Crystal	Symmetry	Case	Functional	Remark	Result
rhombohedral LaAlO3	R-3c	interstitial Ta	DD-RSH-CAM	the guest may have taken a host atom's site; this charge state isn't settled	shortest Ta–O bond length, q = +5 1.87 Å; shortest Ta–O bond length, q = +4 1.89 Å
B-Nb₂O₅	-	Ta-on-Nb substitution (TaNb)	hybrid DFT (HSE06)	-	shortest Ta–O bond length, q = 0 1.81 Å; Ta displacement from the ideal lattice site, charge state 0 0.03 Å